SiCl3F* ⟶ SiCl2F* + Cl* on the Si-terminated ZrSi2(021) surface (c < a < b) by harmonic transition-state theory on optB88-vdW//rev-vdW-DF2 (remark: the same calculation in rev-vdW-DF2 missed its lab check on barriers; DFT didn't follow the whole path) → log10 of the forward rate constant in s⁻¹ (200 °C) 9.4, log10 of the forward rate constant in s⁻¹ (300 °C) 9.9, log10 of the forward rate constant in s⁻¹ (400 °C) 10.2, log10 of the backward rate constant in s⁻¹ (300 °C, per site at unit coverages) -2.9, log10 of the reaction probability per collision from the gas (300 °C) -2.6
hydroxylated monoclinic HfO2(-111), with 2.3 terminal OH and 2.3 bridging OH per nm², surface Hf atom (bonded to 6 O, and to O of the adsorbate; 1.6 Å below the adsorbate-free surface's top heavy atom; one of 2 alike) beside the adsorbed product of the step O-Si(OEt)3* + H2O → O-Si(OH)(OEt)2* + EtOH (earlier: Si(OEt)4 binds at O-H and loses OEt as EtOH), coverage 0.76 per nm² by HSE06 ΔSCF on r2SCAN+rVV10 geometries (remark: its lab check passed, but had no case like this; the product may have lower forms; less sure for a transition metal in a compound) → core-level Hf 4f7/2 binding-energy shift (relative to the substrate's own line) 0.21 eV
bilayer of GaSe-type GaInTe2 (Te-Ga-In-Te from the bottom) in AbbA CaaC stacking, stacking notation starts at the bottom, capitals mark anions by HSE06 on r2SCAN+rVV10 geometries (remark: not checked against measurements) → calculated band gap 1.55 eV
silanol-terminated SiO2 (α-cristobalite, (101) face) with 4.9 single ≡Si–OH sites per nm², O atom (in C9H24N3O3Zr; bonded to H and O) of the adsorbed product of the step O-Zr(NEtMe)3* + O3 → O-Zr(NEtMe)2(NMeCHMe-OOOH)* (earlier: Zr(NEtMe)4 binds at O-H and loses NEtMe as HNEtMe), surface coverage 0.61 nm⁻² by r2SCAN ΔSCF on r2SCAN+rVV10 geometries (remark: its lab check passed, but had no case like this; the product may have lower forms) → initial-state part of the O 1s shift (relative to the substrate's own line) 1.83 eV
aqueous Ge–H bond cleavage in GeH3-H by H2O with the assistance of H3PO4, direct mechanism with no adduct intermediate, 3 additional explicit waters, etchant concentration 1 mol/L by B3LYP-D4/C-PCM (remark: this method missed its lab check; ωB97M-V's barriers for Ge and SiGe are far above those from measured etch rates) → Gibbs energy rise at 25 °C (between the two points that set ωB97M-V's barrier) 155.5 kJ/mol
substitutional Rh at the Ti site 0.2 Å below the Si/Ti-terminated Ti5Si3(0001) surface by BEEF-vdW on rescaled rev-vdW-DF2 geometries (remark: the same calculation in rev-vdW-DF2 missed its lab check on pure metals) → substitution energy (Rh taken from solid Rh, Ti returned to solid Ti) -0.63 eV, segregation energy (from the like site 5.1 Å deep, negative if this site is favored) -0.98 eV
one chlorine atom introduced into the amorphous Ti35Si22N43 structure, most favorable site in a single supercell, 2.45, 2.55, 2.61 and 2.70 Å from nearby Ti atoms, zero-point energy not included by r2SCAN (remark: not checked against measurements; a site's energy may be too low, if the glass itself settled; a most stable site has a host atom moved to another place, and a lower one may have been missed; a learned potential made the glass) → solution energy at the most stable site (per atom, from Cl2 gas) -1.08 eV
adsorbate-free Cu(100), band of the Mo-O stretch of O bonded to two Cu and Mo (one mode per cell) at the reacting site after the step MoO2Cl2 → MoO2Cl* + Cl*, simulation cell of 1.0 nm² by r2SCAN+rVV10 (remark: the product may have lower forms) → mean length of the stretching bonds 1.790 Å, Cartesian force constant between the bond's two atoms (along the bond) 26.2 eV/Å²